DFT results

Within G₀W₀@r2SCAN, cubic InBiCsCl6 [F-43m, #216] is found to have a narrowing of the bands at the Fermi level by G0W0 from r2SCAN of -6 %, an occupied bandwidth by G0W0 from r2SCAN of 0.88 eV and a quasiparticle weight Z at the Fermi level by G0W0 from r2SCAN of 0.64.
Within DFT (r2SCAN), cubic Ir2MgS4 [Fd-3m, #227] is found to have a shear modulus of 45 GPa and a Young's modulus of 120 GPa.
HgB2Se2 [R-3m] was studied in HSE06+D3, where its formation energy equals -0.16 eV per atom.
Within AMSET without the carriers' screening of phonons (r2SCAN's bands fitted to HSE06's, with spin-orbit coupling), rhombohedral diindium trisulfide [R3m, #160] (temperature: 300, bands: hse06, carriers: electrons, doping: 19) is found to have a Seebeck coefficient with 10¹⁹ electrons per cm³ at 300 K by AMSET of -117 μV/K, a peak power factor with electrons at 300 K by AMSET of 2.1 μW/(cm K²), a peak power factor with electrons at 300 K by AMSET along the best axis of 2.3 μW/(cm K²), a ratio of the best axis's peak power factor with electrons at 300 K by AMSET to the worst axis's at that doping of 1.2 and a peak figure of merit with electrons at 300 K for an assumed lattice of 0.06.